Calculated properties

Task: estimate the r2SCAN result for Ni2Pt9CuZn3Al in P4/mmm.
Answer: volume 14.1 Å³/atom